Calculated properties

crystal  system  functional  remark  log10 of the reactive sticking probability at 300 °C, assuming no blocking by the layer
HCOOH* → CHOH* + O* on acac-precovered Ru(0001) (2.5 acac/nm²)  1.59 nm² cell, acac: acetylacetonate  harmonic transition-state theory on r2SCAN+rVV10//rev-vdW-DF2  the same calculation in rev-vdW-DF2 missed its lab check on clean surfaces' barriers; any barrier to entering the layer is left out  -5.6
HCOOH* → COOH* + H* on acac-precovered Ir(111) (1.9 acac/nm²)  1.61 nm² cell, acac: acetylacetonate  harmonic transition-state theory on RPBE//rev-vdW-DF2  any barrier to entering the layer is left out  -13.0
the reaction CH3CH2OH* → CH3CHOH* + H* on Mo(110) precovered with 1.1 PhMe per nm²  1.75 nm² cell  harmonic transition-state theory on RPBE//rev-vdW-DF2  any barrier to entering the layer is left out  -9.9
the reaction Rh(MeCp)(chd)* → Rh(cyclo[C(CH2)CHCHCHCH])(chd)* + H* on Rh(111) precovered with 1.3 (MeCp) per nm²  1.57 nm² cell, chd: 1,3-cyclohexadiene  harmonic transition-state theory on rev-vdW-DF2  this method missed its lab check on clean surfaces' barriers; any barrier to entering the layer is left out; may be too fast, as any rise to the separated fragments isn't counted  0.0